Simulation summary

HISS predicts that ScIn3GaN5 (No. 160) has an elastic Debye temperature of 450.9 K.

WC gives CrB-type YGe a density of states within about 0.2 eV of the Fermi level of 0.513 states/eV per atom and a mean Fermi velocity of 4.493 10⁵ m/s.